Simulation summary

Task: estimate the PBEsol result for tetragonal LiRbTe (space group P4/nmm).
Answer: modulus of rigidity (Hill average) 11.36 GPa, modulus of elasticity (Hill average) 28.57 GPa, c$_{11}$ 38.70 GPa, c$_{12}$ 8.94 GPa and c$_{13}$ 13.14 GPa

Task: estimate the PBEsol result for monoclinic BiLi$_2$Rb$_2$Cs$_2$Sb (space group Pm).
Answer: modulus of rigidity (Hill average) 6.14 GPa, modulus of elasticity (Hill average) 15.84 GPa, highest Gamma-point phonon wavenumber of the calculated cell 423.4 cm^-1, alloy formation enthalpy from the P21/m parent compounds CsRbLiSb and CsRbLiBi 0.226 meV atom⁻¹, Poisson's ratio (Voigt–Reuss–Hill average) 0.291 and polycrystalline longitudinal elastic wave velocity v$_l$ 2.285 km s⁻¹

Q: What does rigid-ion Morse (force field) give for cubic TiZn$_6$O$_8$ (space group Fm$\bar{3}$m)?
A: The modulus of rigidity (Hill average) is 88.96 GPa, the modulus of elasticity (Hill average) is 223.8 GPa, the c$_{11}$ is 242.4 GPa, the c$_{12}$ is 110.1 GPa, the c$_{44}$ is 108.5 GPa and the Poisson's ratio (Voigt–Reuss–Hill average) is 0.258.

Q: What does PET-MAD-S 1.6 (machine-learned potential) give for Ga6P3Sb2As (space group Cm)?
A: The modulus of rigidity (Hill average) is 41.33 GPa, the modulus of elasticity (Hill average) is 102.2 GPa, the highest Gamma-point phonon wavenumber of the calculated cell is 356.3 cm^-1, the alloy formation enthalpy from the Cm parent compounds Ga$_2$PAs and Ga$_2$PSb is 1.582 meV atom⁻¹, the Poisson's ratio (Voigt–Reuss–Hill average) is 0.236 and the calculated Vickers hardness (empirical relation) is 6.241 GPa.

Q: What does Stillinger-Weber (force field) give for orthorhombic Hg$_4$S$_3$Te (space group Amm2)?
A: The modulus of rigidity (Hill average) is 20.26 GPa, the modulus of elasticity (Hill average) is 54.67 GPa, the Poisson's ratio (Voigt–Reuss–Hill average) is 0.349, the polycrystalline longitudinal elastic wave velocity v$_l$ is 3.327 km s⁻¹, the polycrystalline transverse sound velocity is 1.602 km s⁻¹ and the Debye temperature (elastic) is 178.8 K.

Q: What does PET-OMat-S (machine-learned potential) give for orthorhombic Zn$_3$PbS$_2$Se$_2$ (space group Cmm2)?
A: The modulus of rigidity (Hill average) is 15.30 GPa, the modulus of elasticity (Hill average) is 40.79 GPa, the Poisson's ratio (Voigt–Reuss–Hill average) is 0.333, the polycrystalline longitudinal elastic wave velocity v$_l$ is 3.409 km s⁻¹, the polycrystalline transverse sound velocity is 1.706 km s⁻¹ and the Debye temperature (elastic) is 195.7 K.

Q: What does PET-OMat-S (machine-learned potential) give for tetragonal Pd$_5$NiV$_2$ (space group I4/mmm)?
A: The modulus of rigidity (Hill average) is 83.49 GPa, the modulus of elasticity (Hill average) is 216.7 GPa, the highest Gamma-point phonon wavenumber of the calculated cell is 245.7 cm^-1, the alloy formation enthalpy from the Pm$\bar{3}$m parent compounds VPd$_3$ and VNi$_3$ is 31.07 meV atom⁻¹, the Poisson's ratio (Voigt–Reuss–Hill average) is 0.298 and the polycrystalline longitudinal elastic wave velocity v$_l$ is 5.362 km s⁻¹.

Q: What does rVV10 give for orthorhombic Cd$_2$Cl$_3$Br (space group Pmm2)?
A: The modulus of rigidity (Hill average) is 8.77 GPa, the modulus of elasticity (Hill average) is 23.50 GPa and the Poisson's ratio (Voigt–Reuss–Hill average) is 0.340.